DFT results

HSE06 hybrid DFT run on monoclinic K3Pb2US6 (space group No. 12) finished: calculated smallest direct gap = 2.25 eV
r2SCAN meta-GGA run on monoclinic Rh2Ge3 (space group No. 12) finished: absorption cross section per unit volume of a small sphere in water from 400 to 700 nm = 11 μm²/μm³, absorption cross section per unit volume of a small sphere in water from 700 to 1350 nm = 5.4 μm²/μm³